DFT results

With r2SCAN meta-GGA, we obtain for Pd₄Ni₅(301) surface (space group No. 139) a work function of 4.73 eV.
With r2SCAN meta-GGA, we obtain for Ta₇AgBa₈O₁₆N₈ (space group No. 99) a density of 8.23 g/cm³ and a cohesive energy of 6.29 eV/atom.
Calculations on Zn₄Cd₄Mg₈SeS₁₅ (space group No. 8) with r²SCANh yield a net magnetic moment of 0.00 μB per atom.
Calculations on D03 AlCu₃(110) surface with r2SCAN meta-GGA yield a work function of 4.82 eV.
Calculations on Ti₃HfO₈ (space group No. 2) with HSE06 hybrid DFT yield a calculated band gap of 4.01 eV.
With HSE06 hybrid DFT, we obtain for ZnCuLaP₂ (space group No. 156) a calculated least direct gap of 1.34 eV and a calculated band gap with spin-orbit coupling of 0.48 eV.
With r2SCAN meta-GGA, we obtain for Ti4O (space group P312) a net magnetic moment of 0.00 μB per atom.
Calculations on KSi₂P₃ (space group No. 15) with HSE06 hybrid DFT yield a calculated band gap of 1.68 eV.
Calculations on Ti₆CN₂ (space group No. 136) with r2SCAN meta-GGA yield a volume of 12.5 Å³ per atom.
With r2SCAN meta-GGA, we obtain for Pd₆P (space group No. 14) a density of 10.56 g/cm³, an energy above competing phases of -16 meV/atom, a cohesive energy of 4.32 eV/atom and a states at Fermi level of 0.46 per eV per atom.
Calculations on HfZr3O8 (space group P1) with r2SCAN meta-GGA yield a density of 7.09 g/cm³, an energy above competing phases of 18 meV/atom and a cohesive energy of 7.59 eV/atom.
Calculations on Zn₄Au₄Mg₅ (space group No. 87) with r2SCAN meta-GGA yield a net magnetic moment of 0.00 μB per atom.
Calculations on CdPt₃ (space group No. 221) with r2SCAN meta-GGA yield a density of 18.05 g/cm³, an energy above competing phases of -1 meV/atom, a cohesive energy of 4.75 eV/atom and a states at Fermi level of 1.03 per eV per atom.
Calculations on DySe₂ (space group No. 129) with r²SCAN+rVV10 yield a density of 7.91 g/cm³, an energy above competing phases of 27 meV/atom and a states at Fermi level of 0.13 per eV per atom.
Calculations on Ti₃HfSi₂(001) surface (space group No. 42) with r2SCAN meta-GGA yield a surface energy of 2.52 J/m².
Calculations on SnPdLi₄ (space group No. 156) with r2SCAN meta-GGA yield a formation energy of -0.40 eV per atom.
Calculations on the (10-11) surface of ErFe3(BO3)4 (space group R32) with r²SCAN+U yield an adsorption energy of NH3 on a metal or metalloid ion of -1.56 eV.
Calculations on ZnPtC₄N₄ (space group No. 132) with r²SCAN+rVV10 yield a volume of 18.9 Å³ per atom.
Calculations on Pt₂₄AgCa₇O₄₈ (space group No. 65) with r2SCAN meta-GGA yield a volume of 11.8 Å³ per atom.
With r²SCAN+rVV10, we obtain for BaSbSe2F (space group P-1) a density of 5.35 g/cm³, an energy above competing phases of -14 meV/atom and a cohesive energy of 4.20 eV/atom.
With r²SCAN+rVV10, we obtain for CsZr2I9 (space group P2/c) a density of 4.84 g/cm³, an energy above competing phases of 3 meV/atom and a cohesive energy of 3.36 eV/atom.
Calculations on the (0001) surface of K3Cu3P2 (space group R-3m) with r²SCAN+rVV10 yield an ionization potential of 2.02 eV.
Calculations on Mg4TiN4 (space group P-1) with r2SCAN meta-GGA yield a volume of 11.9 Å³ per atom.
With r2SCAN meta-GGA, we obtain for HfTeO₅ (space group No. 9) a shear modulus of 69 GPa and a Young's modulus of 174 GPa.
Calculations on SnBi₄Te₇ (space group No. 164) with r²SCAN with spin-orbit coupling yield an inversion energy by r2SCAN (negative if inverted) of -0.24 eV.
Calculations on Zr₆Bi₇PrO₂₄ (space group No. 1) with DFT (PBEsol) yield an energy to lift an f electron into the empty bands, in the Hubbard-I limit of 5.6 eV.
Calculations on beta-Y2Si2O7 (space group C2/m) with HSE06 with spin-orbit coupling where it matters, over all directions yield a mean electron effective mass of 0.55 electron masses.
Calculations on Cs₃CO₃Cl (space group No. 62) with HSE06 hybrid DFT yield a calculated band gap of 4.42 eV.
Calculations on β-ZrNBr with r²SCAN+D4 yield a density of 5.41 g/cm³ and an energy above competing phases of -181 meV/atom.
Calculations on FeY₆Sb₂(112̄0) surface (space group No. 189) with r2SCAN meta-GGA yield a surface energy of 0.94 J/m².
Calculations on AgMn₄Ti₅ (space group No. 123) (spin polarization neglected) with r2SCAN meta-GGA yield a volume of 13.9 Å³ per atom.
With HSE06 hybrid DFT, we obtain for Nb₈Li₂₃NaO₃₂ (space group No. 8) a calculated band gap with spin-orbit coupling of 5.66 eV, a density of 3.98 g/cm³ and an energy above competing phases of 7 meV/atom.